DFT results

monoclinic KTiO3 (C2/m) was studied in DFT (r2SCAN), where its lowest optical phonon at the zone centre (negative if imaginary) equals -56.49 cm⁻¹, its mean electronic relative permittivity equals 4.690 and its long-wavelength refractive index (mean over directions) equals 2.166.
orthorhombic MgCdO2 (Pmmn) was studied in DFT (PBEsol), where its lowest optical phonon at the zone centre (negative if imaginary) equals 92.20 cm⁻¹, its mean electronic relative permittivity equals 4.813 and its long-wavelength refractive index (mean over directions) equals 2.194.
Within DFT (r2SCAN), 4H-Ge (P63/mmc) (-0.8% uniaxial strain along [11-20]) is found to have a lowest optical phonon at the zone centre (negative if imaginary) of 51.62 cm⁻¹.
Within PET-MAD-S 1.6 (machine-learned potential), monoclinic Sr2CN2BrI (Cm) is found to have a lowest optical phonon at the zone centre (negative if imaginary) of 62.16 cm⁻¹.